Calculated properties

[r2SCAN molecular dynamics] SiO2, Si knock-on, α-quartz structure, bonded to 4 O, 180-atom cell at 0 K, kicked about 3° off the line of one of its bonds, away from that neighbour, 66° from pointing at a bonded neighbour, 68° from the c axis, on a line that passes 1.4 Å from the Si atom 4.7 Å ahead: max. KE of any other atom (E_PKA = 11.9 eV) = 1.3 eV, max. KE of any other atom (E_PKA = 14.3 eV) = 1.4 eV, max. KE of any other atom (E_PKA = 17.2 eV) = 1.7 eV, max. KE of any other atom (E_PKA = 20.6 eV) = 2.4 eV, max. KE of any other atom (E_PKA = 24.8 eV) = 1.3 eV, max. KE of any other atom (E_PKA = 29.7 eV) = 2.6 eV
[r2SCAN molecular dynamics] GaAs (F-43m), recoiling As atom, bonded to 4 Ga, 144-atom cell at 0 K, kicked along [-0.2 -1 -0.57], 29° from pointing at a bonded neighbour, on a line that passes 1.2 Å from the Ga atom 2.1 Å ahead: max. KE of any other atom (E_PKA = 20.6 eV) = 6.7 eV, max. KE of any other atom (E_PKA = 22.6 eV) = 7.3 eV, max. KE of any other atom (E_PKA = 24.8 eV) = 7.8 eV
[r2SCAN molecular dynamics] Si (Fd-3m), Si knock-on, [1 0.28 0.54] recoil in a 144-atom cell at 0 K, 4-fold Si coordination, launched 26° from the vector to a bonded neighbour, initial line of flight passing 1.0 Å from the Si atom 2.1 Å ahead: max. KE of any other atom (E_PKA = 18.8 eV) = 7.2 eV, max. KE of any other atom (E_PKA = 20.6 eV) = 7.8 eV
[r2SCAN molecular dynamics] MgO (Fm-3m), O knock-on, PKA bonded to 6 Mg, 184-atom supercell, T = 0 K, recoil about 3° off [100] and 3° from the direction to a bonded neighbor, impact parameter 0.1 Å with the Mg atom 2.1 Å ahead: max. KE of any other atom (E_PKA = 11.9 eV) = 6.2 eV, max. KE of any other atom (E_PKA = 20.6 eV) = 12.4 eV, max. KE of any other atom (E_PKA = 29.7 eV) = 19.2 eV, max. KE of any other atom (E_PKA = 42.8 eV) = 29.5 eV, max. KE of any other atom (E_PKA = 61.6 eV) = 44.3 eV, max. KE of any other atom (E_PKA = 74 eV) = 54.3 eV
[r2SCAN molecular dynamics] Si3N4, N knock-on, β-Si3N4, site on a C_3 axis, CN = 3 (Si), 182-atom cell, T = 0 K, initial velocity ≈3° from antiparallel to one PKA→neighbor bond, 58° from parallel to a PKA→neighbor bond, 92° from c, impact parameter b = 1.2 Å to N at 2.5 Å along the path: max. KE of any other atom (E_PKA = 11.9 eV) = 1.5 eV, max. KE of any other atom (E_PKA = 14.3 eV) = 1.6 eV, max. KE of any other atom (E_PKA = 15.7 eV) = 2.2 eV, max. KE of any other atom (E_PKA = 17.2 eV) = 3.1 eV
[r2SCAN molecular dynamics] AlN (P63mc), recoiling Al atom, wurtzite structure, bonded to 4 N, 192-atom cell at 0 K, kicked about 3° off [11-20], 33° from pointing at a bonded neighbour, on a line that passes 0.2 Å from the Al atom 3.1 Å ahead: max. KE of any other atom (E_PKA = 11.9 eV) = 2.8 eV, max. KE of any other atom (E_PKA = 14.3 eV) = 3.4 eV, max. KE of any other atom (E_PKA = 17.2 eV) = 4.0 eV, max. KE of any other atom (E_PKA = 20.6 eV) = 4.7 eV, max. KE of any other atom (E_PKA = 24.8 eV) = 5.6 eV, max. KE of any other atom (E_PKA = 29.7 eV) = 6.4 eV
[r2SCAN molecular dynamics] C (Fd-3m), recoiling C atom, bonded to 4 C, 184-atom cell at 0 K, kicked about 3° off [-1-1-1], 69° from pointing at a bonded neighbour, on a line that passes 0.2 Å from the C atom 4.6 Å ahead: max. KE of any other atom (E_PKA = 11.9 eV) = 1.8 eV, max. KE of any other atom (E_PKA = 14.3 eV) = 2.2 eV, max. KE of any other atom (E_PKA = 17.2 eV) = 2.8 eV, max. KE of any other atom (E_PKA = 20.6 eV) = 3.6 eV, max. KE of any other atom (E_PKA = 24.8 eV) = 4.4 eV, max. KE of any other atom (E_PKA = 29.7 eV) = 1.9 eV